Task: estimate the r²SCAN+rVV10 with HSE06 band edges result for In on Sn's site in Al4SnSe7 in Pc.
Answer: transition level above valence band (+1/0) 0.98 eV, transition level below conduction band (+1/0) 2.23 eV, transition level above valence band (0/-1) 1.15 eV and transition level below conduction band (0/-1) 2.06 eV

Task: estimate the DD-RSH-CAM result for a V_Se center in AgInSeS in Cc.
Answer: transition level above valence band (+2/0) 0.63 eV and transition level below conduction band (+2/0) 1.00 eV

Q: What does r²SCAN+rVV10 with HSE06 band edges give for W on Nb's site in K3NbSe4 in Pnma?
A: The transition level above valence band (+1/0) is 1.65 eV, the transition level below conduction band (+1/0) is 1.01 eV, the transition level above valence band (0/-1) is 2.40 eV and the transition level below conduction band (0/-1) is 0.25 eV.

Q: What does HSE give for a N_Te center in Cs2Te2 in Pbam?
A: The transition level above valence band (+1/0) is 0.28 eV, the transition level below conduction band (+1/0) is 1.55 eV, the transition level above valence band (0/-1) is 1.25 eV and the transition level below conduction band (0/-1) is 0.58 eV.